First-principles data

At the DFT (r2SCAN) level, interstitial B (B_{i}) in Ta in No. 229 (B in its ground-state site, adjacent to 6 Ta, reference state: alpha-rhombohedral boron) (remark: this method missed its lab check on heats of solution) shows a solution energy (without zero-point energy) of -0.08 eV. At the r²SCAN+rVV10//rev-vdW-DF2 level, the cyclo[CH(SiI)CHCHCHCH](a) → cyclo[CH(Si)CHCHCHCH](a) + I(a) step on a Mo5Si3(110) slab with Si termination (remark: not checked against measurements; a bond is so stretched that an adsorbate may be little more than its pieces) shows a reaction energy (each species adsorbed separately) of -0.38 eV. At the DFT (r2SCAN) level, the Ar–vacancy complex in Ir in No. 225 (Ar in 12-fold Ir coordination) (remark: rough, from a coarse k-mesh) shows a relaxation volume of 6.9 Å³. At the harmonic transition-state theory on RPBE//rev-vdW-DF2 level, the surface step Al(C2H5)3(ads) → Al(C2H5)2(ads) + C2H5(ads) on Al/Rh-terminated RhAl(110) with a preadsorbed PF3 coverage of 3.0 nm⁻² (lateral cell area: 1.01 nm²) (remark: a bond is so stretched that an adsorbate may be little more than its pieces; the layer rearranges into a higher form than its reference, and a lower one may exist; an adsorbed state may be short-lived; it may split as it lands; may be too fast, as any rise to the separated fragments isn't counted; the reactant is unbound in this method, so this means little) shows a log10 of the forward rate constant in s⁻¹ (200 °C) of 9.7, a log10 of the forward rate constant in s⁻¹ (300 °C) of 10.2 and a log10 of the forward rate constant in s⁻¹ (400 °C) of 10.5. According to HSE06 ΔSCF on r²SCAN geometries, Cd on Ga's site next to a vacancy of P in zinc-blende GaP in F-43m (charge -2, atom: Ga with 3 P at 2.41 to 2.51 Å and 1 Cd at 2.74 Å, 2.1 Å from the defect) (remark: such values missed their lab check, which had only other elements; one k-point can split like atoms by about 0.3 eV) has a core-level Ga 2p binding-energy shift (relative to the perfect crystal) of -1.29 eV. According to binary-encounter-Bethe (BEB) theory on G0W0 levels//ωB97X-D3(BJ), gaseous TiCl(OMe)3 (name: chlorotrimethoxotitanium) (remark: not checked against measurements) has a total electron-impact ionization cross section at 12 eV of 0.538 Å², a total electron-impact ionization cross section at 15 eV of 2.74 Å², a total electron-impact ionization cross section at 20 eV of 7.26 Å², a total electron-impact ionization cross section at 30 eV of 14.0 Å², a total electron-impact ionization cross section at 50 eV of 19.8 Å² and a total electron-impact ionization cross section at 70 eV of 21.4 Å². At the DFT-PBEsol level, the band of the symmetric C-H stretch of CH3 bonded to Si (2 modes per cell) at the reacting site after the step O-H* + SiMe3(OMe) → O-SiMe2(OMe)* + CH4 on amorphous SiO2 with 4.1 OH/nm² (A_cell = 1.5 nm²) (remark: not checked against measurements; one small patch, and a learned potential made the glass; the product may have lower forms; rough, from few k-points) shows an infrared intensity (per cell, summed over both in-plane directions) of 31 km/mol. At the HSE06 ΔSCF on r²SCAN+rVV10 geometries level, a surface Ga atom (bonded to 3 N, and to C of the adsorbate; 0.1 Å above the adsorbate-free surface's top heavy atom; one of 2 alike) beside reacted GaMe3 (split into CH3Ga (on Ga and N) and 2 × CH3 (on Ga)) on GaN(10-10) (clean surface) (at a coverage of 1.01/nm²) (remark: its lab check passed, but had no case like this; other products may be lower) shows a core-level Ga 2p3/2 binding-energy shift (relative to the substrate's own line) of -0.03 eV. According to DFT-PBEsol, the band of the Hf-Cl stretch of Cl bonded to Hf (one mode per cell) at the reacting site after the step HfCl4 → HfCl3* + Cl* on bare β-Ga2O3(010) (1.4 nm² cell) (remark: not checked against measurements; other bonds also changed, which the equation doesn't show; the product may have lower forms; rough, from few k-points) has an infrared intensity (per cell, summed over both in-plane directions) of 13 km/mol. According to DFT-PBEsol, Cl diffusion along the Cu Σ5(001) twist GB (fcc) (remark: the same calculation in r2SCAN missed its lab check) has a segregation energy from its most stable site in bulk Cu (negative if bound) of -0.80 eV. According to transition-state theory on rev-vdW-DF2, an adsorbed Bi monomer on ML 1T-SnS2 (remark: the same calculation in r2SCAN+rVV10 missed its lab check on barriers; the prefactor is assumed, and may be tenfold off) has a rate per path of hopping in the easiest direction (25 °C) of 250000 s⁻¹, a rate per path of hopping in the easiest direction (100 °C) of 9.4e+06 s⁻¹, a rate per path of hopping in the easiest direction (250 °C) of 6.6e+08 s⁻¹ and a rate per path of hopping in the easiest direction (400 °C) of 7.4e+09 s⁻¹. At the DD-PBE0 on HSE06 geometries level, Ta on Ga's site in zinc-blende GaAs in F-43m (charge 0, spin 1, about Td symmetry, nucleus: As with 4 Ga at 2.45 to 2.46 Å, 6.2 Å from the atom with the most spin, mean of 12 alike) shows a quadrupole coupling eQVzz/h of ⁷⁵As of -1.87 MHz and a net spin on the atom (in its Voronoi cell) of 0.004 electrons.